Ge-I, vacancy–F complex (V_Ge–F_i), in its lowest form at each charge | DFT-HSE06 (remark: the spin is unsure; it may have changed its form) | change in formation energy at -2% biaxial strain in the (001) plane in the most favourable orientation (charge -1, Fermi level at the valence band top) -264 meV | change in formation energy at +2% biaxial strain in the (001) plane in the most favourable orientation (charge -1, Fermi level at the valence band top) -255 meV
diamond cubic Si (Fd-3m), Ga–vacancy pair (Ga_Si–V_Si), in its lowest form at each charge | DFT-HSE06 (remark: it may have changed its form; a charge isn't stable at this strain) | change in formation energy at -2% biaxial strain in the (001) plane in the most favourable orientation (charge +1, Fermi level at the valence band top) -114 meV